Calculated properties

r2SCAN run on intermetallic NbSn2 (space group Fddd) finished: DOS near E_F (about ±0.4 eV) = 0.494 states/eV per atom
MACE-MPA-0+D3(BJ) (machine-learned potential) run on BaZrTi2O7 (space group C2) finished: B_0 = 94 GPa
PBEsol run on ruthenium gold fluoride RuAuF6 (space group R-3) finished: formation energy per atom = -1.37 eV atom⁻¹
r2SCAN+rVV10 run on PtS2Cl6 (space group P-1), under 2 GPa pressure (remark: doubtful) finished: m_h* (harmonic average over directions) = 2.159 m0
HSE06 run on TiHfN2O (space group I4mm) finished: calculated min. direct gap = 2.581 eV, Voigt–Reuss–Hill shear modulus = 49.36 GPa, Hill-averaged Young's modulus = 135.5 GPa, elastic constant C11 = 225.5 GPa, elastic constant C12 = 159.4 GPa, elastic constant C13 = 133.4 GPa
HSE06 run on sodium iron chromium oxide NaFeCr2O8 (space group C2/m) finished: magnetic moment per atom = 0.42 μ_B/atom
PET-OMAD-S (machine-learned potential) run on intermetallic Mg4Au3Ga (space group R-3m) finished: Voigt–Reuss–Hill shear modulus = 23.62 GPa, Hill-averaged Young's modulus = 64.19 GPa, elastic constant C11 = 127.7 GPa, elastic constant C12 = 58.58 GPa, elastic constant C13 = 41.10 GPa, elastic constant C33 = 145.0 GPa
rev-vdW-DF2 run on Sn2VS4Te2 (space group Cm) finished: mass density = 5.081 g cm⁻³, average nearest-neighbour interatomic distance = 2.529 Å, length of lattice vector a = 13.20 Å, lattice parameter b = 3.696 Å, c-axis lattice parameter = 9.238 Å, interaxial angle β in the conventional cell = 103.1 deg
PBEsol run on tantalum selenide Ta2Se3 (space group P2_1/m), (001)-plane biaxial strain: -1.5% finished: DOS near E_F (about ±0.2 eV) = 0.379 states/eV per atom, strain energy = 4.439 meV atom⁻¹, avg. in-plane stress (+ = tension) = -2.420 GPa
evGW0@r2SCAN run on lanthanum stannate pyrochlore finished: calculated band gap = 4.89 eV; vs measured: optical gap 3.93 eV (cubic, hydrothermal powder, 13 nm crystallites, from absorption edge, UV-vis diffuse reflectance)
PET-OMat-S (machine-learned potential) run on intermetallic Ru3Rh2NiAl2 (space group P4/mmm) (remark: without LO-TO splitting) finished: top zone-centre optical mode = 324 cm⁻¹
LDA run on intermetallic RuPtAl2 (space group P4/mmm) finished: volume per atom = 13.3 A^3/atom